{"compound": "tetragonal YMn2Ga4 intermetallic", "space_group": "I4/mmm, tetragonal", "system": "(101) face, 8.0 Å thin film", "method": "DFT (PBEsol)", "surface formation energy [J/m²]": 1.37}
{"compound": "PbZrO3", "space_group": "Pbam", "system": "P substituting for O (site 5 of 5), 1 in 24", "method": "r²SCAN+rVV10", "ΔE_sub [eV]": 6.16}
{"compound": "orthorhombic RuSn4 intermetallic", "space_group": "Ccce, orthorhombic", "method": "DFT (r2SCAN)", "remark": "doubtful: this method may have relaxed the cell to another structure than the given one", "electronic density of states near the Fermi level (within about 0.2 eV) [states/eV per atom]": 0.441}
{"compound": "CuCrO2", "space_group": "Cmcm", "system": "neutral O vacancy, 32-atom cell", "method": "DFT (PBEsol)", "average outward breathing displacement of the defect's nearest neighbours [Å]": -0.145, "displacement d_max of the most displaced host atom [Å]": 0.326}